Calculated properties

When the 10-cation-layer free-standing (010) slab of C2/m θ-Al2O3 (clean slab, indexed to a 11.8 × 2.9 × 5.6 Å bulk cell) is calculated with r²SCAN+rVV10 (remark: not checked against measurements), the layer-resolved ECoN averaged over both slab faces, cation layer 1 from the surface is 4.2.
We ran r²SCAN+rVV10 on the band of the antisymmetric Si-O stretch of O bonded to two Si (one mode per cell) at the reacting site after the step O-H* + SiMe3(OEt) → O-SiMe2(OEt)* + CH4 on hydroxylated (101) face of α-cristobalite SiO2 with 4.9 OH nm⁻² present as single silanols (computational cell 1.6 nm² in area) (remark: the product may have lower forms) and found that its d_avg of the bonds involved in the stretching mode is 1.608 Å and its Cartesian interatomic force constant along the bond is 27.6 eV/Å².
When a free-standing [111] NW (diameter 0.74 nm) of AlMo3 (Pm-3n, #223) (24-atom Al6Mo18 repeat unit) is calculated with PBEsol on rescaled r²SCAN geometries (remark: this method missed its lab check on elements' work functions), the work function Φ is 3.79 eV.
When Si–O bond cleavage in Si(OH)3-OH via acid hydrolysis with H3O⁺ in water (etchant at 1 mol/L, no additional explicit waters, associative path) is calculated with ωB97M-V/SMD//B3LYP-D4 (remark: this method missed its lab check; with so few waters the barrier may be far off), the Δ‡G at 25 °C (greatest increase from the reactants or any preceding local minimum) is 46.2 kJ mol⁻¹, the log10 of the pseudo-first-order Eyring rate constant per bond in s⁻¹ at 25 °C and 1 mol/L etchant is 4.7 and the common logarithm of the per-bond second-order rate constant k_2 in L mol⁻¹ s⁻¹ (Eyring theory, 25 °C, infinite dilution) is 4.9.
We ran HSE06 hybrid DFT on a Ga dopant on a Zr site (Ga_Zr) in m-ZrO2 (μ_tot(q = +2) = 3 μB, μ_tot(q = +1) = 2 μB) (remark: the same atoms are lower as another defect; the host also self-traps holes; such energies were too low in their lab check) and found that its optical ionization energy (vertical) for hole detrapping from charge +2 is 1.47 eV.
We ran RPBE on a single V adatom on Zn(0001) (remark: the same calculation in r2SCAN+rVV10 missed its lab check on metal adatoms) and found that its adsorption energy relative to the free atom (negative = bound) is -2.102 eV.
When a C atom (in CH3Ga; bonded to 3 H and Ga) of reacted GaMe3 (split into CH3Ga (on Ga and N) and 2 × CH3 (on Ga)) on clean GaN(10-10) slab (coverage 1.01 × 10¹⁴ cm⁻²) is calculated with HSE06 ΔSCF on r²SCAN+rVV10 geometries (remark: not checked against measurements; other products may be lower), the C 1s XPS chemical shift vs. gas-phase Ga(CH3)3 (C bonded to 3 H and Ga) is 0.18 eV.
When dissociation of adsorbed SiCl2F into SiClF* and Cl* on Si-terminated Mo5Si3(110) is calculated with harmonic transition-state theory on rev-vdW-DF2 (remark: this method missed its lab check on barriers), the log10 k_f(200 °C) in s⁻¹ is 9.7, the log10 k_f(300 °C) in s⁻¹ is 10.3, the log10 k_f(400 °C) in s⁻¹ is 10.7 and the log10 of the reverse rate coefficient in s⁻¹ per surface site at 300 °C, for unit coverages of the reacting species is 3.8.
When 1L GaInTe3 (α-In2Se3 prototype, bottom→top Te-Ga-Te-In-Te) (relative to the polar form with its fourfold metal at the bottom, AbCaB form (both metals sixfold, middle anion centred), on the polar lattice) is calculated with DFT (PBEsol) (remark: not checked against measurements; the gap closes away from the polar form, so it's sensitive to the k-mesh), the ΔE relative to the polar phase is 354.03 meV per 5-atom cell.
We ran LAK on r²SCAN geometries on an O atom (bonded to 3 In at 2.05 to 2.14 Å) in amorphous In-Ga-Zn-O (In:Ga:Zn = 4:1:1) (non-defective cell, melt-quench realization 5) (remark: such values missed their lab check; a learned potential made the glass) and found that its ¹⁷O NMR quadrupolar coupling parameter C_Q is 2.71 MHz.
When a C vacancy (V_C) in zinc-blende SiC (μ_tot(q = +2) = 0 μB, μ_tot(q = +1) = 1 μB) is calculated with DD-r²SCAN (remark: such values missed their lab check), the E(q = +2, R_eq of q = +1) − E(q = +2, R_eq of q = +2) is 0.63 eV, the HR factor, q = +2, starting at the q = +1 geometry is 14, the effective phonon energy at charge +2, +2/+1 configuration coordinate is 42 meV, the E(q = +1, R_eq of q = +2) − E(q = +1, R_eq of q = +1) is 0.54 eV, the HR factor, q = +1, starting at the q = +2 geometry is 12 and the effective phonon energy at charge +1, +2/+1 configuration coordinate is 40 meV.
We ran r²SCAN+rVV10 on rev-vdW-DF2 geometries on an ordered monolayer of the phosphonic acid C6H6F9O3P (R-PO(OH)2 → RPO3H* + ½ H2, R = 1H,1H,2H,2H-perfluorohexyl) on bare TiN(100) (remark: not checked against measurements; a small difference, which magnifies errors) and found that its ΔE per added molecule (2.80 → 3.20 molecules/nm², ΔE < 0 favorable) is -5.7 eV and its ΔE per added molecule (3.20 → 3.74 molecules/nm², ΔE < 0 favorable) is -4.6 eV.
We ran PBE0-D3(BJ) on r²SCAN+rVV10 geometries on the reaction Al-O + NH3 → Al-NH2 + H-O of one molecule with one Al-O bond in amorphous LaAlO3 (at one 1.78 Å bond picked for a low transition state and for a low product, with the attacked Al bonded to 4 O, and the leaving O to 3 Al and 1 La at angles of 91°, 92° and 175° to the bond) (remark: a learned potential made the glass) and found that its theoretical electronic gap of the cell at k = 0 before the gas molecule enters is 6.04 eV, its theoretical band gap E_g of the simulation cell (Γ point, pre-reactive complex) is 6.07 eV, its theoretical E_g (Γ point, TS) is 6.12 eV and its theoretical HOMO–LUMO gap of the product cell at Γ is 6.11 eV.
We ran PBEsol on r²SCAN geometries on a Zn dopant on a Ni site (Zn_Ni) in Al3Ni2 (P-3m1, #164) (Δμ_i ≤ 0 and vacancy E_f ≥ 0 as the only bounds on the rich limits, no limits from other compounds) (remark: not checked against measurements) and found that its dissolution energy of Zn from bulk Zn (Ni-rich) is 1.39 eV and its dissolution energy of Zn from bulk Zn (Al-rich) is -0.16 eV.
When a Co dopant on an Al site (Co_Al) in Al2Pt (Fm-3m, #225) is calculated with r2SCAN meta-GGA, the net Bader charge of cobalt is 0.37 e, the magnetic moment on the Co atom is 1.99 μB, the relaxation volume is -2.2 Å³, the d_min(Co-Pt) is 2.55 Å and the d_min(Co-Al) is 2.91 Å.
When the band of the rock of CH3 bonded to N (the highest in wavenumber of 4 such; one mode per cell) at the reacting site after the step SiMe3(NMe2) → SiMe3* + NMe2* on bare Ge(100), with buckled dimers (p(2×2)) (1.3 nm² cell) is calculated with r²SCAN+rVV10 (remark: not checked against measurements; the product may have lower forms), the surface-normal component of the infrared intensity per cell is 1.7 km/mol.
When thermal ALD of Ti5Si3 on Si/Ti-terminated Ti5Si3(0001) from TiCl4, then Si2Cl6, then H2 (doses: 10 Pa for 2 s then 100 Pa for 10 s then 100 Pa for 10 s, with 5 s purges) is calculated with a mean-field microkinetic model on RPBE//rev-vdW-DF2 (worse than guessing on published processes) (remark: this model missed its lab check; some by-products' volatility is assumed; no growth of Ti5Si3; that may be false, as this functional puts deposition too far uphill), the net Si GPC at 100 °C is 0.00 atoms/nm² and the net Ti GPC at 100 °C is 0.00 atoms/nm².
When an O dopant on a N site paired with a Mg dopant on a B site (O_N–Mg_B) in h-BN (at the measured lattice, charge +1, spin 1/2, about Cs symmetry, nucleus: Mg with 1 O at 1.95 Å and 3 N at 1.95 to 2.12 Å, part of the defect, 1.95 Å from the atom with the most spin) is calculated with PBEsol on HSE06 geometries, the ²⁵Mg quadrupolar coupling constant C_Q is -10.5 MHz and the integrated spin magnetization in the atom's Voronoi volume is 0.004 electrons.
We ran HSE06 hybrid DFT on Be on Al's site in Al4Sb3As (P-43m) (an ordered alloy, with the pure elements as reservoirs) (remark: not checked against measurements) and found that its defect formation energy E^f for a mid-gap Fermi level is 0.75 eV, its most stable charge state with the Fermi level at midgap is -1 e and its defect formation energy ΔH_D,q (q = -1, E_F = E_V) is 1.47 eV.
We ran optB86b-vdW on a bilayer of SnSSe (Se-Sn-S from the bottom) on ZrS2 in AbC CaB stacking (sites lettered from the bottom, anions in capitals, strained to a common lattice) (remark: not checked against measurements; sensitive to the choice of valence shells) and found that its energy difference ΔE from the AbC AbC configuration is 72.64 meV per unit cell and its interlayer gap Δz between the interfacial atomic planes is 3.562 Å.
We ran B2GP-PLYP-D3(BJ)//ωB97X-D3(BJ) on the gas-phase dissociative electron attachment e⁻ + SeMe(NiPr2) → SeMe + NiPr2⁻ (remark: not checked against measurements) and found that its thermodynamic threshold energy at 0 K is 1.23 eV.
We ran PBE0-D3(BJ)/SMD//B3LYP-D4 with no outer waters on the aqueous conversion of [VO(NH3)(OH)(H2O)3]⁺ (distorted octahedral, doublet) to [VO(NH3)(OH)(H2O)2]⁺ (trigonal bipyramidal, doublet) (water in the balanced reaction taken as liquid) (remark: not checked against measurements) and found that its standard ΔG at 25 °C is -3.5 kJ mol⁻¹.
We ran PBEsol ΔSCF on r²SCAN+rVV10 geometries on a C atom (in C3NiO3; bonded to O and Ni; one of 2 alike) of the adsorbed product of the step Ni(CO)4 → Ni(CO)3* + CO on hydroxylated monoclinic HfO2(-111), with 2.3 terminal OH and 2.3 bridging OH per nm² (coverage 0.76 per nm²) (remark: its lab check passed, but had no case like this; the product may have lower forms; less sure, as electrons probably drifted into a level that the hole pulls down) and found that its C 1s core ionization energy (relative to the vacuum level of the surface with no adsorbate, calibrated using one experimental peak) is 292.36 eV.
When a Na dopant on a Nb site (Na_Nb) in NbB2 (P6/mmm, #191) is calculated with PBEsol on r²SCAN geometries (remark: not checked against measurements), the solution energy of Na relative to bulk Na and bulk Nb is 2.14 eV.